First-principles data

Compound; Space group; Theory; Result
MgNbO3F; C2/m; DFT (r2SCAN); "dNN(Nb–O) 1.76 Å; dNN(Mg–F) 1.98 Å"
TbBiCl6; C2; r²SCAN+rVV10; "dNN(Tb–Cl) 2.66 Å; dNN(Bi–Cl) 2.72 Å"
Gd2PCl2; P-3m1; r²SCAN+rVV10; "dNN(Gd–P) 2.78 Å; dNN(Gd–Cl) 2.82 Å"
C10H16O5; P21; r²SCAN+rVV10; "dNN(H–O) 0.99 Å; dNN(C–H) 1.09 Å; dNN(C–O) 1.21 Å"
LaY3Pd12; P4/mmm; DFT (r2SCAN); "nearest-neighbour Pd–Pd distance 2.89 Å; dNN(Y–Pd) 2.89 Å; dNN(La–Pd) 2.91 Å"
V3Fe; Fm-3m; DFT (r2SCAN); "dNN(V–Fe) 2.54 Å; nearest-neighbour V–V distance 2.54 Å"
C14H14CoN8O2; P21/c; r²SCAN+rVV10; "dNN(C–H) 1.08 Å; nearest-neighbour N–N distance 1.17 Å; dNN(C–O) 1.22 Å; dNN(C–N) 1.34 Å; nearest-neighbour C–C distance 1.38 Å; dNN(Co–N) 2.07 Å"
TaAu5; C2/m; DFT (r2SCAN); "dNN(Ta–Au) 2.82 Å; nearest-neighbour Au–Au distance 2.86 Å"